Calculated properties

- cubic NiCu3 (space group Pm-3m), Mn_Cu defect, 8.33% Mn doping: PBEsol density of states within about 0.4 eV of the Fermi energy 0.472 states/eV per atom, spin polarization near the Fermi level -0.74 %, total magnetization of the cell 4.262 μB, maximum local spin moment 3.347 μB
- ScAu2, (001) film, about 13 Å thick, with Ag for the outermost Au: LDA (VWN) (remark: doubtful) density of states within about 0.2 eV of the Fermi energy 0.587 states/eV per atom
- monoclinic Sc5YN6 (space group C2/m): LDA V/N 11.4 Å³ per atom
- monoclinic ordered KCl0.6Br0.4 (space group C2/m), (100) facet, 6.6 Å thick: HSE06@PBE E_vac − E_VBM 6.31 eV
- ZnSiN2 (space group P3m1), Cu substituting for Zn, 1 in 9: PBE lattice constant a 3.058 Å, lattice parameter c 5.291 Å, doped-site bond distance d_avg, averaged over the 4 nearest neighbours 1.999 Å, relative change in mean atomic volume -0.576 %
- SnSi2 (space group C2/m), (100) surface, 12.3 Å film, hydrogen-capped: revPBE electron affinity χ 3.77 eV
- MnP-type platinum monosilicide, (001) facet, 6.0 Å thick: optB88-vdW (remark: doubtful: it includes the strain energy of another functional's geometry) surface energy 1.53 J/m²
- trigonal ordered Sn0.125Si0.375Ge0.5 (space group P3m1), As_Ge defect (site 2 of 4), substituted fraction x = 1/16: PBE density of states within about 0.4 eV of the Fermi energy 0.135 states/eV per atom
- orthorhombic Pt2LaGeSi (space group Pmm2): PET-OMat-S (machine-learned potential) V/N 19.1 Å³ per atom
- orthorhombic Cd3ZnS3Se (space group Amm2): PBE V/N 25.4 Å³ per atom
- titanium(III) nitride, (110) facet, 8.9 Å thick: PET-OMAD-S (machine-learned potential) surface energy 3.02 J/m²
- trigonal CSi3 (space group P3m1), neutral C_i defect, Si-rich limit, 36-atom supercell: AM05 (remark: doubtful: it includes the strain energy of another functional's geometry) ΔEf -0.19 eV